Calculated properties

Q: What does ωB97M-V/SMD//B3LYP-D4 give for the third transition state in the aqueous cleavage of the Ga-O bond of Ga(OH)2(H2O)-OGa(OH)2(H2O) (a cluster model of Ga2O3) by NH2OH (by its O) (3 further explicit waters, etchant at 1 mol/L, a path on which the metal first binds the new group; at this point: Ga-O breaks)?
A: The Ga-O Wiberg bond order (bond to the leaving group) is 0.11, the intrinsic atomic orbital charge on the central Ga is 1.34 e and the intrinsic atomic orbital charge on the leaving O is -0.86 e.

Q: What does ωB97M-V/SMD//B3LYP-D4 give for the transition state in the aqueous cleavage of the Ga-O bond of [Ga(H2O)5-OH2]³⁺ by water (3 further explicit waters, in pure water, water exchange; at this point: Ga-O breaks) (remark: continuum solvation is poor at so high a charge)?
A: The Ga-O Wiberg bond order (bond to the leaving group) is 0.09, the intrinsic atomic orbital charge on the central Ga is 1.44 e and the intrinsic atomic orbital charge on the leaving O is -0.73 e.

Task: estimate the ωB97M-V/SMD//B3LYP-D4 result for the reaction intermediate for cleavage of the Ga–O bond in Ga(OH)2(H2O)-OGa(OH)2(H2O) (Ga2O3 cluster model) by HBr in aqueous solution (3 further explicit waters, etchant at 1 mol/L, its parts already together, a path on which the metal first binds the new group; at this point: with the bond whole and a new group other than water on the metal).
Answer: Ga-O Wiberg bond order (bond to the leaving group) 0.49, intrinsic atomic orbital charge on the central Ga 1.17 e, intrinsic atomic orbital charge on the leaving O -0.83 e and Ga-Br Wiberg bond order (new bond) 0.87

Q: What does ωB97M-V/SMD//B3LYP-D4 give for the first transition state in the aqueous cleavage of the Ga-O bond of Ga(OH)2(H2O)-OIn(OH)2(H2O) (a cluster model of an oxide of In, Ga, Zn or Sn, such as IGZO or ITO) by oxalic acid (3 further explicit waters, etchant at 1 mol/L, a path on which the metal first binds the new group; at this point: Ga-O forms)?
A: The Ga-O Wiberg bond order (bond to the leaving group) is 0.47, the intrinsic atomic orbital charge on the central Ga is 1.35 e, the intrinsic atomic orbital charge on the leaving O is -0.81 e and the Ga-O Wiberg bond order (forming bond) is 0.17.

Task: estimate the ωB97M-V/SMD//B3LYP-D4 result for the second transition state of Ga-O bond rupture in the wet etching of Ga2O3 by aqueous HF2⁻ (cluster model Ga(OH)2(H2O)-OGa(OH)2(H2O)) (3 further explicit waters, etchant at 1 mol/L, a path on which the metal first binds the new group; at this point: Ga-F forms and H transfer).
Answer: Ga-O Wiberg bond order (bond to the leaving group) 0.49, intrinsic atomic orbital charge on the central Ga 1.39 e, intrinsic atomic orbital charge on the leaving O -0.83 e and Ga-F Wiberg bond order (forming bond) 0.10

Task: estimate the ωB97M-V/SMD//B3LYP-D4 result for transition state 1 in the aqueous-phase Ga–O scission of the Ga2O3 model cluster GaF2(H2O)-OGa(OH)2(H2O) by HCl (3 further explicit waters, etchant at 1 mol/L, its parts already together, a path on which the metal first binds the new group; at this point: Ga-Cl forms).
Answer: Ga-O Wiberg bond order (bond to the leaving group) 0.48, intrinsic atomic orbital charge on the central Ga 1.38 e, intrinsic atomic orbital charge on the leaving O -0.81 e and Ga-Cl Wiberg bond order (forming bond) 0.26

Task: estimate the ωB97M-V/SMD//B3LYP-D4 result for the second intermediate in the aqueous cleavage of the Ga-O bond of Ga(OH)2(H2O)-OIn(OH)2(H2O) (a cluster model of an oxide of In, Ga, Zn or Sn, such as IGZO or ITO) by HF with H3O⁺ (3 further explicit waters, etchant at 1 mol/L, its parts already together, a path on which the metal first binds the new group; at this point: with the bond whole and a new group other than water on the metal).
Answer: Ga-O Wiberg bond order (bond to the leaving group) 0.23, intrinsic atomic orbital charge on the central Ga 1.39 e, intrinsic atomic orbital charge on the leaving O -0.69 e and Ga-F Wiberg bond order (new bond) 0.52

Task: estimate the ωB97M-V/SMD//B3LYP-D4 result for the first intermediate in the aqueous cleavage of the Ga-O bond of Ga(OH)2(H2O)-OZn(OH)(H2O)2 (a cluster model of an oxide of In, Ga, Zn or Sn, such as IGZO or ITO) by oxalic acid (3 further explicit waters, etchant at 1 mol/L, a path on which the metal first binds the new group; at this point: with the bond whole and a new group other than water on the metal).
Answer: Ga-O Wiberg bond order (bond to the leaving group) 0.59, intrinsic atomic orbital charge on the central Ga 1.37 e and intrinsic atomic orbital charge on the leaving O -0.98 e

Q: What does ωB97M-V/SMD//B3LYP-D4 give for the first transition state (TS1) for HF2⁻ attack on GaF2(H2O)-OGa(OH)2(H2O) (a cluster representing Ga2O3) leading to Ga–O bond rupture in water (3 further explicit waters, etchant at 1 mol/L, a path on which the metal first binds the new group; at this point: Ga-F forms and H transfer)?
A: The Ga-O Wiberg bond order (bond to the leaving group) is 0.50, the intrinsic atomic orbital charge on the central Ga is 1.43 e, the intrinsic atomic orbital charge on the leaving O is -0.82 e and the Ga-F Wiberg bond order (forming bond) is 0.12.

Q: What does ωB97M-V/SMD//B3LYP-D4 give for the first intermediate in the aqueous cleavage of the Ga-O bond of Ga(OH)2(H2O)-OSi(OH)3 (a cluster model of a silicate of Ga) by HF with H3O⁺ (3 further explicit waters, etchant at 1 mol/L, its parts already together, a path on which the metal first binds the new group; at this point: with the bond whole and a new group other than water on the metal)?
A: The Ga-O Wiberg bond order (bond to the leaving group) is 0.62, the intrinsic atomic orbital charge on the central Ga is 1.42 e, the intrinsic atomic orbital charge on the leaving O is -1.02 e and the Ga-F Wiberg bond order (new bond) is 0.58.

Q: What does ωB97M-V/SMD//B3LYP-D4 give for the second intermediate in the aqueous cleavage of the Ga-O bond of Ga(OH)2(H2O)-OGa(OH)2(H2O) (a cluster model of Ga2O3) by HO2⁻ (keeping its O-O bond) (3 further explicit waters, etchant at 1 mol/L, a path on which the metal first binds the new group; at this point: with the bond whole and a new group other than water on the metal)?
A: The Ga-O Wiberg bond order (bond to the leaving group) is 0.69, the intrinsic atomic orbital charge on the central Ga is 1.32 e and the intrinsic atomic orbital charge on the leaving O is -1.00 e.

Q: What does ωB97M-V/SMD//B3LYP-D4 give for the first transition state (TS1) for HF2⁻ attack on Ga(OH)2(H2O)-OGa(OH)2(H2O) (a cluster representing Ga2O3) leading to Ga–O bond rupture in water (3 further explicit waters, etchant at 1 mol/L, a path on which the metal first binds the new group; at this point: Ga-F forms and H transfer)?
A: The Ga-O Wiberg bond order (bond to the leaving group) is 0.50, the intrinsic atomic orbital charge on the central Ga is 1.36 e, the intrinsic atomic orbital charge on the leaving O is -0.83 e and the Ga-F Wiberg bond order (forming bond) is 0.10.